Computed values

rev-vdW-DF2 gives the reaction Ni(Me-amd)2* → Ni(CH3NC(CH3)NCH2)(Me-amd)* + H* on Ni/Si-terminated NiSi(111) precovered with 1.3 Me-amd per nm² (1.54 nm² cell, Me-amd: N,N'-dimethylacetamidinate) a length of the breaking C-H bond in the transition state of 1.63 Å, a rigid-slab imaginary frequency at the first-order saddle point, given as a positive number of 883 cm-1, a net adsorbate charge at the transition state from Bader analysis of -1.66 e and a zero-point energy correction to the forward activation energy of -0.16 eV.
RPBE on rescaled r²SCAN geometries predicts that the N$_{i}$ defect in Ni$_{2}$Al$_{3}$ (P-3m1, no. 164) (other low-lying N configuration, 4 Al nearest neighbours, Ni atoms displaced from ideal positions, 1.32 Å to nearest ideal Ni site) (remark: not checked against measurements; the lowest interstitial has a host atom off its site, which may take a high barrier to reach) has a site energy relative to the r2SCAN minimum, N surrounded by 4 Al with displaced host Ni, ZPE-uncorrected of 0.00 eV.
G0W0@ωB97X-D3(BJ)//ωB97X-D3(BJ) predicts that gaseous Sb(SH)3 (name: tris(sulfanyl)antimony) (remark: not checked against measurements) has an ionisation energy of occupied level 2, counted from the highest, degenerate levels grouped of 9.5 eV, an ionisation energy of occupied level 3, counted from the highest, degenerate levels grouped of 10.2 eV, an ionisation energy of occupied level 4, counted from the highest, degenerate levels grouped of 10.5 eV, an ionisation energy of occupied level 5, counted from the highest, degenerate levels grouped of 11.9 eV, an ionisation energy of occupied level 6, counted from the highest, degenerate levels grouped of 13.7 eV and an ionisation energy of occupied level 7, counted from the highest, degenerate levels grouped of 14.8 eV.
TASK on r²SCAN geometries gives Si-doped GaP (F-43m, 7.7×10²⁰ cm⁻³, 3.12% of Ga sites substituted) (non-SOC calculation, ordered array of neutral impurities, host at its undoped r2SCAN lattice constants) (remark: the same calculation in HSE06 missed its lab check) a theoretical change in the gap between the host-like VBM and CBM on doping of -0.082 eV.